{"compound": "HfZrO4", "space_group": "Pc", "system": "Sb on Hf's site, net spin 1 μB at charge -4 and 0 μB at charge -5", "method": "DD-r²SCAN", "remark": "one charge is never the lowest (negative U); the same atoms are lower as another defect; an unsure charge correction; the host also self-traps holes; such values missed their lab check", "vertical emission energy if radiative (hole capture at charge -5) [eV]": 3.95}